Simulation summary

Task: estimate the rev-vdW-DF2//r2SCAN+rVV10 result for the reaction ZrCl3* + F* + HCl(g) → ZrCl4* + HF(g) at a top Zr atom (originally bonded to 6 F; already out on the surface, 6.4 Å from its lattice site) on ZrO2(-111) (monoclinic, fluorinated surface, 18.0 F/nm²) (1.33 nm² cell of a rebuilt version of the surface) (remark: not checked against measurements; a state may be metastable; the surface has many rebuilt forms, and lower ones may exist; the surface is metastable, as it has a lower form).
Answer: reaction energy of the ligand's uptake 0.51 eV

Task: estimate the PW6B95-D3(BJ)//ωB97X-D3(BJ) result for the product complex of the gas-phase abstraction CrO2Cl2 + CH3 → CrO2Cl + CH3Cl (doublet) (remark: not checked against measurements).
Answer: 298 K enthalpy referenced to the isolated reactants -162.8 kJ mol⁻¹

Task: estimate the optB88-vdW//rev-vdW-DF2 result for SiHI2 adsorbed on the Si-terminated Mo3Si(110) surface pre-covered by 5.9 I nm⁻² (surface cell area 1.35 nm²) (remark: the same calculation in rev-vdW-DF2 missed its lab check on clean surfaces; the layer rearranges into a higher form than its reference, and a lower one may exist; an adsorbed state may be short-lived).
Answer: shift in adsorption energy vs. the clean surface (positive if weaker) 2.31 eV

Q: What does r2SCAN ΔSCF on r2SCAN+rVV10 geometries give for a C atom (in C11H19O2; bonded to 3 H and C; one of 6 alike) of reacted 2,2,6,6-tetramethyl-3,5-heptanedione (enol) (split into C11H19O2 (on Cu) and H (on O)) on clean (111) surface of Cu2O (areal coverage of 0.81 per square nanometer) (remark: not checked against measurements; another termination may be more stable; the surface is metastable, as it has a lower form; includes a rearrangement of the slab; other products may be lower)?
A: The core-level C 1s binding-energy shift (relative to C bonded to 3 H and C in gaseous Hthd, a mean over 6 such atoms) is -0.65 eV, the initial-state part of the C 1s shift (relative to C bonded to 3 H and C in gaseous Hthd, a mean over 6 such atoms) is 0.86 eV and the final-state (screening) part of the C 1s shift (relative to C bonded to 3 H and C in gaseous Hthd, a mean over 6 such atoms) is -1.51 eV.

Q: What does PBEsol on HSE06 geometries give for the nitrogen–nitrogen complex (N_O–N_O) in sinoite (disilicon dinitride oxide) (charge -1, spin 1/2, about Cs symmetry, nucleus: Si with 4 N at 1.70 to 1.73 Å, 1.7 Å from the atom with the most spin, mean of 2 alike) (remark: this charge is never the stable one; the isotropic part lacks core polarization)?
A: The isotropic ²⁹Si hyperfine parameter A_iso is 24.4 MHz and the axial component b of the ²⁹Si hyperfine tensor (A∥ = a + 2b) is -0.82 MHz.

Q: What does hybrid DFT (HSE06) give for nickel replacing aluminum in 2H-aluminium nitride (charge -2, spin 1/2, about Cs symmetry, nucleus: N with 3 Al at 1.82 Å and 1 Ni at 2.06 Å, 2.06 Å from the atom with the most spin)?
A: The ¹⁴N principal hyperfine coupling constant (smallest in magnitude) is 3.69 MHz, the nitrogen-14 hyperfine interaction tensor eigenvalue with the middle absolute value is 3.74 MHz, the A(¹⁴N) principal value (largest in magnitude) is 7.04 MHz and the core polarisation term of the ¹⁴N isotropic HFCC is -0.26 MHz.

Q: What does transition-state theory with Eckart tunneling on ωB97M-V//ωB97X-D3(BJ) give for the vapor-phase conversion of YCl3 and SiH2Cl2 into YHCl2 and SiHCl3 by exchange of ligands (remark: not checked against measurements; in ωB97M-V at 300 °C it's limited by the products' separation, so only an upper bound)?
A: The decadic logarithm of the fraction of reactive collisions in the infinite-pressure limit at 100 °C is -18.2, the decadic logarithm of the fraction of reactive collisions in the infinite-pressure limit at 200 °C is -14.2, the decadic logarithm of the fraction of reactive collisions in the infinite-pressure limit at 300 °C is -11.6 and the decadic logarithm of the fraction of reactive collisions in the infinite-pressure limit at 400 °C is -9.7.

Task: estimate the RPBE on r2SCAN geometries result for sodium diffusing by the vacancy mechanism in cubic rhodium aluminide (space group No. 221) (Rh-substitutional, in a pair with V_Rh, rich limits at Δμ_i = 0 or zero vacancy formation energy, whichever is reached first, without other compounds) (remark: the same calculation in r2SCAN missed its lab check; an upper bound; diffusion in real samples may be far faster).
Answer: E_a for diffusion, equilibrium c_v, Rh-rich 4.60 eV and E_a for diffusion, equilibrium c_v, Al-rich 3.01 eV

Task: estimate the r2SCAN+rVV10 result for the etch step (*N)3Si(NH2) + HCl(g) → (*N)3SiCl + NH3(g) (HCl replacing NH2) on β-Si3N4(10-10) with 4.5 NH2 and 4.5 NH per nm² (1.32 nm² cell) (remark: not checked against measurements).
Answer: energy of the separated products relative to the separated reactants -0.29 eV, energy of reaction from infinitely separated reactants to surface-bound products prior to desorption -0.70 eV and desorption energy of the gas-phase product 0.41 eV

Task: estimate the DLPNO-CCSD(T)/CBS//B3LYP-D4 plus ωB97M-V/SMD solvation result for SiH(GeH3)F-H + OH⁻ (aqueous Si-H cleavage, SiGe cluster model) (3 extra explicit H2O, [etchant] = 1 M, associative pathway) (remark: this method missed its lab check; no saddle was found, so a constrained structure stands in for it).
Answer: ΔG of TS2 vs. separated reactants (Si–H cleavage, 25 °C) 30.4 kJ mol⁻¹

Q: What does r2SCAN + transition-state theory give for hydrogen interstitial (H_i) in amorphous In-Si oxide with In:Si = 5:1 (sample-averaged value) (remark: a learned potential made the glass; the activation energy is too high, to judge by measurements on In-Ga-Zn oxides)?
A: The diffusion activation energy of the defect (charge state +1, 100–400 °C) is 1.30 eV.

Q: What does r2SCAN+rVV10 give for a shorted capacitor of polar (Pca21) Hf0.5Zr0.5O2 (001) between Ti-ended TiN(111) electrodes (8 cation planes thick, ordered alloy, rock-salt TiN strained to fit the film, abrupt single-domain model, polarization counted from cubic fluorite, with 1/2 O removed and 1/2 N added for each outermost cation at its top interface, polarized toward the top interface) (remark: the same calculation in HSE06 missed its lab check; the film became distorted at an interface)?
A: The electron injection barrier at the electrode from which the polarization points away is 0.99 eV, the n-type SBH (polarization into the interface) is 0.54 eV, the hole barrier height for polarization directed away from the interface is 3.60 eV and the Schottky barrier for holes Φ_Bp (P toward the contact) is 4.05 eV.

Q: What does DFT (r2SCAN) give for interstitial F in HfC (space group Fm-3m) (most stable site, F takes a site of C and pushes that atom out, F next to 6 Hf and 1 C, host C displaced off the lattice sites)?
A: The shortest fluorine-hafnium distance is 2.25 angstrom, the shortest fluorine-carbon distance is 2.57 angstrom and the distance from F to the nearest ideal C lattice site (vacant) is 0.38 angstrom.

Task: estimate the DFT (r2SCAN) result for an O atom (bonded to 1 In and 2 Ga; to 1 In and 1 Ga without the defect; 2.56 Å from the defect) at an O vacancy (charge 0; the missing O was bonded to 4 Ga; nearest metals Ga at 1.5 Å, Ga at 2.0 Å, Ga at 2.3 Å, Ga at 2.4 Å and Ga at 3.3 Å) in a-In-Ga-O (cation ratio In:Ga = 1:5) (remark: such values missed their lab check; a learned potential made the glass).
Answer: NQCC C_Q for ¹⁷O 5.85 MHz and quadrupole asymmetry parameter η 0.69

Task: estimate the r2SCAN ΔSCF on r2SCAN+rVV10 geometries result for a surface O atom (bonded to H and 2 Al, and to Ga of the adsorbate; 0.1 Å above the adsorbate-free surface's top heavy atom) beside the adsorbed product of the step O-H* + O-GaEt2* → (O)2GaEt* + C2H6 (earlier: GaEt3 binds at O-H and loses Et as C2H6) on hydroxyl-covered (0001) face of alpha-Al2O3 bearing 15.3 bridged OH groups per square nanometre (areal coverage of 0.73 per square nanometer) (remark: its lab check passed, but had no case like this; the product may have lower forms).
Answer: O 1s binding energy (referenced to the vacuum level of the adsorbate-free surface, calibrated to one measured line) 536.78 eV, E_B(O 1s) − E_B(substrate O 1s) 2.54 eV, initial-state contribution to the substrate-referenced oxygen 1s binding-energy shift 1.97 eV and final-state contribution to the O 1s core-level shift relative to the substrate peak 0.57 eV

Task: estimate the rev-vdW-DF2 result for solid Fe(C11H19Si)2 (C11H19Si has SMILES CC1(C)C=C[C-]([Si](C)(C)C)C=C1) (molecular crystal, space group P21/c, Z = 8 in the primitive cell).
Answer: crystal density 1.217 g/cm³ and lattice parameter along the unique axis 11.256 angstrom

Task: estimate the ωB97M-V//r2SCAN+rVV10 result for Sn(NMe2)4 adsorbed on hydroxylated rutile SnO2(110), with 4.7 terminal OH and 4.7 bridging OH per nm² (molecular adsorbate, areal density 0.78 nm⁻²) (remark: not checked against measurements; depends on the slab's thickness; at best metastable, as a reacted form is lower in r2SCAN+rVV10).
Answer: adsorption energy (negative if bound) -0.96 eV

Task: estimate the r2SCAN-D4//ωB97X-D3(BJ) result for the product complex of the gas-phase ligand exchange RuF5 + SiH3N(CH3)2 → Ru(N(CH3)2)F4 + SiH3F (quartet state) (remark: not checked against measurements).
Answer: 298 K enthalpy referenced to the isolated reactants -223.1 kJ mol⁻¹

Q: What does rev-vdW-DF2 give for atomic I adsorbed on Ni/Si-terminated NiSi(111) precovered with 8.6 CO per nm² (1.16 nm² cell) (remark: the surface itself rearranges; the layer rearranges into a higher form than its reference, and a lower one may exist)?
A: The net atoms-in-molecules (AIM) charge of the adsorbate is -0.36 e, the adsorption-induced work function shift Δφ is 0.02 eV and the maximum harmonic vibrational wavenumber of the adsorbate is 135 cm^-1.

Task: estimate the LAK with a full core hole on r2SCAN geometries result for an O atom (neighbours Ga at 2.04 Å (which has 5 O), In at 2.21 Å (6 O), In at 2.27 Å (6 O), In at 2.29 Å (6 O)) in amorphous phase of In-Ga-Zn-O with 2:1:2 cation stoichiometry (sample 7, generated by quenching, no defect introduced, smeared by 1 eV, energy axis anchored to the peak position measured for ZnO) (remark: such values missed their lab check; a learned potential made the glass).
Answer: O K-edge absorption onset at a cross section of 0.25 Mb 531.53 eV, O K-edge XAS centroid (528–548 eV) 538.25 eV, O K-edge XAS peak position (1st of 2 peaks) 533.9 eV and energy of the 2nd of 2 maxima in the oxygen K-edge X-ray absorption spectrum 538.6 eV

Task: estimate the r2SCAN+rVV10 result for the reaction Zn-O + H2 → Zn-H + H-O of one molecule with one Zn-O bond in InGaZnO4 glass (single site picked for low TS energy, d(Zn–O) = 1.97 Å, attacked Zn coordination 4 O, leaving O coordination 2 Zn + 2 In, angles to the bond at that O = 84°, 113°, 166°) (remark: this method missed its lab check on reaction energies; a learned potential made the glass; other bonds change too; the search is unsure in glasses with a metal; reducing the cations instead may be far more favourable).
Answer: Gibbs free energy of reaction at 25 °C with each gas at 1 bar 0.75 eV, Gibbs free energy of reaction at 400 °C with each gas at 1 bar 1.26 eV and Gibbs free energy of reaction at 900 °C with each gas at 1 bar 1.94 eV

Q: What does PBEsol on r2SCAN geometries give for lithium diffusing by the vacancy mechanism in hexagonal hafnium metal (space group No. 194) (substitutional on the Hf site, paired with V_Hf) (remark: not checked against measurements)?
A: The barrier to migration parallel to the (001) plane is 0.83 eV, the upper bound on the barrier to 3D long-range migration, E_m is 0.95 eV, the maximum saddle-point energy of the dopant-moving jumps, with the lowest dopant–vacancy pair as zero is 0.62 eV and the vacancy–solute binding energy, positive for attraction is 0.02 eV.

Task: estimate the r2SCAN ΔSCF on r2SCAN+rVV10 geometries result for a C atom (in a molecule with no bond to the surface; bonded to 2 H and 2 C; one of 2 alike) of intact adsorbed trimethyl(pyrrolidino)silane on Ru(0001) with 1 ML of H in fcc sites (areal coverage of 0.99 per square nanometer) (remark: its lab check passed, but had no case like this).
Answer: C 1s binding energy (referenced to the Fermi level, calibrated to one measured line) 284.30 eV

Q: What does HSE06 ΔSCF on r2SCAN+rVV10 geometries give for an O atom (in C5HF6O2; bonded to C; accepting 2 H bonds from O) of reacted hexafluoroacetylacetone (enol) (split into C5HF6O2 (on Hf) and H (on O)) on HfO2(001) (monoclinic, hydroxylated, bridging OH at 7.6 nm⁻²) (areal coverage of 0.95 per square nanometer) (remark: not checked against measurements; other products may be lower)?
A: The O 1s binding energy shift with respect to O bonded to C in Hhfac vapor is -2.03 eV.